We ran r2SCAN on tetragonal BAl4As4Sb in I-4m2 (remark: without LO-TO splitting) and found that its highest Γ-point phonon frequency is 562 cm⁻¹.
When rhombohedral Al2CO (aluminium monoxycarbide) in R-3m is calculated with LMBJ, the reciprocal of the direction-averaged inverse hole effective mass is 0.693 m0.